Within DFT-r2SCAN, Na2Ti5O10 in Cmcm (remark: the magnetic order is undecided) is found to have a magnetic moment of 0.0 μB/atom.
Within DFT-r2SCAN, Al4Mo2O9 (aluminum molybdenum oxide) in P-3c1 is found to have a magnetic moment of 0.0 μB/atom.